According to SevenNet-l3i5 (machine-learned potential), CrV2MoN4 (space group P-3m1, no. 164) (P-3m1 chemical order, 18% hetero-pairs) has a ΔE relative to the P3m1 ordered structure (9% unlike pairs) of -13.71 meV atom⁻¹.
At the PET-OMat-S (machine-learned potential) level, W2Mo2CrN5 (space group P3m1, no. 156) (P3m1 chemical order, 4% hetero-pairs) shows a ΔE relative to the P3m1 ordered structure (9% unlike pairs) of 8.752 meV atom⁻¹.